half-Heusler BiNiY by GW (G0W0@PBE) (remark: doubtful: the step to a band edge, which was taken from another method's bands, may not hold here) -> theoretical VBM–CBM gap 0.71 eV
As₂Cr₃O₂Sr₂ in I4̄m2, at 12 gigapascals by HISS -> theoretical VBM–CBM gap 0.00 eV
GaInN₄Sc₂ in Cmmm by M06 -> theoretical VBM–CBM gap 2.05 eV
Ca₃GaZn₂ in P4/mmm, (100) biaxial strain, ε = -0.5% by HSE06 hybrid DFT -> theoretical VBM–CBM gap 0.00 eV